Computed values

HSE06 gives a substitutional Ge impurity at the N site in gallium mononitride (charge +1, spin 1, about C3v symmetry, nucleus: Ga with 4 N at 1.94 to 1.97 Å, 3.69 Å from the atom with the most spin, mean of 6 alike) (remark: the isotropic part lacks core polarization) a smallest-magnitude principal value of the ⁶⁹Ga hyperfine tensor of -3.71 MHz, a gallium-69 hyperfine parameter along the principal axis of second-strongest coupling of -4.24 MHz and a largest-magnitude principal value of the ⁶⁹Ga hyperfine tensor of -4.66 MHz.